Calculated properties

* coherent, periodic (001) multilayer of perovskite-phase SrTiO$_{3}$ and BaZrO$_{3}$, 2 and 2 cation planes in turn, stress-free: DFT (PBEsol) (remark: not checked against measurements) energy relative to 0.5 perovskite SrTiO3 + 0.5 perovskite BaZrO3 115.9 meV per formula unit